We ran GGA-PBEsol on trigonal Al3AgTi (P3m1) and found that its density of states within about 0.2 eV of the Fermi level is 0.636 states/eV per atom.
We ran HSE on BaLa5S8 (I-4) and found that its volume is 24.4 Å³ per atom.
We ran HSE on tetragonal Ga3LiCa (I-4m2) and found that its formation energy is -0.42 eV per atom.
When HoSH (P-6m2) is calculated with WC, the density of states within about 0.2 eV of the Fermi level is 1.772 states/eV per atom, the mean Fermi velocity is 0.255 10⁵ m/s, the spin polarisation near the Fermi level is -100 % and the largest spin moment on one atom is 4.005 μB.
When monoclinic Na2GeBr3Cl2I (Cm) is calculated with GGA-PBEsol, the density is 3.479 g/cm³, the mean distance to the nearest neighbour is 2.541 Å, the lattice constant a is 10.27 Å, the lattice constant b is 9.666 Å, the lattice constant c is 7.197 Å and the β of the conventional cell is 132.0 °.
When Co2NbGe2 (I4/mmm) is calculated with vdW-DF2, the volume is 15.1 Å³ per atom.
When Cd2Zn2Se3Te (C2) (+1% biaxial strain in the (001) plane) is calculated with B1WC, the theoretical band gap is 1.50 eV.
We ran HSE on tetragonal NiPt2Mg (P4/mmm) (spins ferromagnetic) and found that its net magnetic moment is 0.37 μB per atom.
We ran GGA-PBEsol on trigonal Zn4SnMgO6 (P3) and found that its mean electron effective mass is 0.43 electron masses.
We ran r²SCAN on rock salt tin selenide (at 2 GPa) and found that its lattice constant a is 5.947 Å, its density is 6.244 g/cm³ and its mean distance to the nearest neighbour is 2.973 Å. Experiment gives SnSe (cF8, Fm-3m) at ambient pressure a = 6.02 Å. Experiment gives SnSe (orthorhombic, Pnma) at ambient pressure a density of 6.18 g/cm³.
When trigonal MnFe2 (P-3m1) is calculated with LDA (remark: without LO-TO splitting), the highest zone-center phonon frequency is 294 cm⁻¹.
We ran HSEsol on tetragonal ordered SnTaTe0.25Se0.75 (I4mm) and found that its density of states within about 0.4 eV of the Fermi level is 0.337 states/eV per atom.
When AsO2 (Pmna) is calculated with r2SCAN+D3(BJ), the shear modulus (Hill average) is 30.11 GPa, the Young's modulus (Hill average) is 79.51 GPa, the Poisson's ratio (Hill average) is 0.320 and the density of states within about 0.4 eV of the Fermi level is 0.022 states/eV per atom.
When tetragonal Cu5Ru3Nb8 (P4mm) is calculated with MACE-MPA-0 (machine-learned potential), the shear modulus (Hill average) is 29.38 GPa, the Young's modulus (Hill average) is 82.97 GPa, the elastic constant C11 is 253.1 GPa, the elastic constant C12 is 108.5 GPa, the elastic constant C13 is 133.3 GPa and the elastic constant C33 is 174.8 GPa.
When ilmenite-type manganese metagermanate (R-3) (-1.5% biaxial strain in the (0001) plane) is calculated with r²SCAN, the net magnetic moment is 0.00 μB per atom.
When C10F8 (P21/c) (at 1.5 GPa) is calculated with r2SCAN+D3(BJ), the lattice constant b is 6.051 Å, the density is 2.295 g/cm³, the mean distance to the nearest neighbour is 1.338 Å, the shortest distance from F to its first shell of neighbours is 1.323 Å and the longest distance from F to its first shell of neighbours is 1.333 Å.